We ran HSE06 (relaxed in HSE06) on nitrogen incorporated in place of oxygen in a low-density amorphous InGaZnO₄ network (mass density 5.53 g/cm³) (at an O site originally bonded to Ga at 1.86 Å, Zn at 1.96 Å, In at 2.11 Å) (remark: a learned potential made the glass; not checked against measurements, and a related check on crystals missed; the RPA puts such levels lower in energy; one site in one model) and found that its (+/-) charge transition level below the CBM is 0.90 eV.